Calculated properties

Formula	Space group	System	Functional	Surface energy [J/m²]
BaCaCuO$_{3}$	C2/m	(11-1)-oriented surface, outermost layer Ca, subsurface 2 O	r2SCAN meta-GGA	0.84
ErNi4Au	F-43m	(100) surface, ending in half a plane of Au over 2 Ni	r2SCAN meta-GGA	2.01
Sc2TeS2	Immm	(001) surface, ending in half a plane of Te over Sc	r2SCAN+rVV10	0.71
LaPdGa	Pnma	(001)-oriented surface, outermost layer La, subsurface Pd	r2SCAN meta-GGA	1.33
C$_{10}$H$_{8}$Br$_{4}$CdN$_{2}$	P2$_{1}$/c	(001)-oriented surface, outermost layer H, subsurface H	r2SCAN+rVV10	0.15
Ca$_{2}$Zr$_{3}$O$_{8}$	C2/m	(110)-oriented surface, outermost layer O, subsurface O and Ca	r2SCAN meta-GGA	1.13
Y$_{3}$GaC	Pm-3m	(210)-oriented surface, outermost layer a half-occupied layer of YGa, subsurface Y$_{2}$C	r2SCAN meta-GGA	1.51
CaNiSiN	P4/nmm	(101) surface, ending in Ca over Ni	r2SCAN meta-GGA	1.50
Fe3AlSi2	P4/mmm	(100) surface, ending in half a plane of AlSi2 over 3 Fe	r2SCAN meta-GGA	3.12
CsSmZnTe$_{3}$	Cmcm	(011)-oriented surface, outermost layer Zn, subsurface 2 Te	r2SCAN+rVV10	0.40
BaAgBi	P63/mmc	(10-12) surface, ending in AgBi over 2 Ba	r2SCAN+rVV10	0.70
Cr$_{2}$VTe$_{4}$	C2/m	(20-1)-oriented surface, outermost layer Te, subsurface Cr, Te and V	r2SCAN meta-GGA	0.28
YNiAl$_{4}$	Cmcm	(112)-oriented surface, outermost layer Al, subsurface Ni	r2SCAN meta-GGA	1.40
MgAu$_{2}$F$_{8}$	C2/m	(11-1)-oriented surface, outermost layer F, subsurface F, Au (out of AuF), F (out of AuF), F and Mg	r2SCAN+rVV10	0.36
Ga$_{4}$Al$_{5}$	Cmmm	(010)-oriented surface, outermost layer Ga$_{2}$Al, subsurface 3 Al	r2SCAN meta-GGA	0.64
monoclinic cerium niobate	-	(110)-oriented surface, outermost layer CeO, subsurface O	r2SCAN+U	1.05
Cu3SbSe4	I-42m	(102) surface, ending in Se over Cu3SbSe2	r2SCAN meta-GGA	0.29
Y$_{5}$Rh$_{2}$In$_{4}$	Pbam	(010)-oriented surface, outermost layer a half-occupied layer of Y, subsurface In	r2SCAN meta-GGA	1.18
Sc$_{2}$Mo$_{3}$Ge$_{4}$	Pnma	(100)-oriented surface, outermost layer 2 Sc, subsurface Ge	r2SCAN meta-GGA	1.85
NdOs$_{2}$Si$_{2}$	I4/mmm	(101)-oriented surface, outermost layer Si, subsurface Os	r2SCAN meta-GGA	2.42
FeAl2F9	P-3m1	(01-11) surface, ending in half a plane of F over FeAl2F6	r2SCAN+U	0.85
Sr$_{2}$LaSbO$_{6}$	P2$_{1}$/c	(010)-oriented surface, outermost layer O, subsurface O and SrO	r2SCAN meta-GGA	1.09
Au$_{2}$AgAl	P4/mmm	(001)-oriented surface, outermost layer a half-occupied layer of Ag, subsurface Au	r2SCAN meta-GGA	1.19
pyrite-type palladium(II) fluoride	-	(100)-oriented surface, outermost layer F, subsurface Pd	r2SCAN meta-GGA	0.83
EuAl3(BO3)4	C2	(100) surface, ending in O over half a plane of O, AlB, half a plane of O and O	r2SCAN meta-GGA	1.29
Ba$_{2}$AgMoO$_{6}$	C2/m	(110)-oriented surface, outermost layer a half-occupied layer of Ag, subsurface BaO$_{2}$	r2SCAN meta-GGA	0.68
MnP-type tungsten phosphide	-	(101)-oriented surface, outermost layer P, subsurface P and W	r2SCAN meta-GGA	1.53
Ba$_{3}$As$_{4}$	Fdd2	(100)-oriented surface, outermost layer As, subsurface As and 3 Ba	r2SCAN+rVV10	0.57
Sc$_{3}$PtSi$_{3}$	Pnma	(100)-oriented surface, outermost layer Sc, subsurface PtSi	r2SCAN meta-GGA	1.72
Ca$_{2}$InGaN$_{2}$	P4mm	(110)-oriented surface, outermost layer Ca$_{2}$InGaN$_{2}$, subsurface Ca$_{2}$InGaN$_{2}$	r2SCAN meta-GGA	0.57
GdAl$_{3}$	R-3m	(0001)-oriented surface, outermost layer Gd, subsurface 3 Al	r2SCAN meta-GGA	1.33
Pd$_{5}$Se	C2/m	(21-1)-oriented surface, outermost layer Pd, subsurface Pd$_{3}$Se	r2SCAN meta-GGA	0.85